| Crystal | Space group | Case | Theory | Remark | Result |
|---|---|---|---|---|---|
| ordered Hf0.5Zr0.5O2 | Pc, No. 7 | missing Zr atom, polar orthorhombic phase, Hf and Zr in alternate (001) planes, charge -1, spin 1/2, about C1 symmetry, nucleus: O with 2 Hf at 2.15 to 2.22 Å and 2 Zr at 2.16 to 2.32 Å, 2.48 Å from the atom with the most spin | DD-PBE0 on HSE06 geometries | the state is in doubt | Fermi contact hyperfine coupling a_iso of ¹⁷O -0.80 MHz; anisotropic ¹⁷O hyperfine coupling constant b (A∥ = a + 2b) -4.08 MHz; ¹⁷O quadrupole coupling constant -1.11 MHz; atomic spin population (Voronoi partitioning) 0.021 electrons |
| SiOₓ (amorphous, x = 1.5, cell formula Si44O66) | - | one H2O molecule | PBE0-D3(BJ) on r2SCAN+rVV10 geometries | not checked against measurements; the glass is a bond-switching model | solution energy at the most stable site (relative to the free gas, negative if bound, median of 5 cells) -0.57 eV |